* bare Mo(110) slab, MoOCl4 adsorbed on a full inhibitor layer of butylphosphonic acid (bound by BuPO3H2 → PC4H10O3* + ½ H2; 5.9 per nm²), in-plane cell area 1.54 nm²: transition-state theory on r²SCAN+rVV10 (remark: not checked against measurements; each molecule is taken to wait as the bound ion; the adsorbed precursor is ionized, so this holds only at about one per cell; with estimated vibrations) E_a(molecular desorption, 400 °C) in the Arrhenius rate law 1.80 eV, base-10 logarithm of the Arrhenius A factor for non-dissociative desorption in s⁻¹ at 400 °C 16.6, log10 of the molecular desorption rate constant in s⁻¹ at 250 °C -0.8, log10 of the molecular desorption rate constant in s⁻¹ at 400 °C 3.1, log10 of the molecular desorption rate constant in s⁻¹ at 550 °C 5.5
* interstitial O in a TiN(001)/m-ZrO2(010)/TiN(001) stack with an excess of 5.5 O per nm², 2.5 Å from the terminating plane of the electrode at interface 1, density per area 9.2×10¹³ cm⁻²: DFT-PBEsol (remark: one site in one model; not checked against measurements) E^f at E_F of the metal electrode, vs. O2 molecules -1.66 eV
* 2H-WS2 [P63/mmc], Sn on W's site: DD-RSH-CAM minimum stable charge state -2 e
* baddeleyite-type HfO2, Hf_i center, charge 0, atom: O with 4 Hf at 2.08 to 2.30 Å, 3.2 Å from the defect: DFT-r2SCAN net Bader charge on O in the ground state -1.36 e, Bader charge difference Δq of O (defective minus pristine crystal) -0.01 e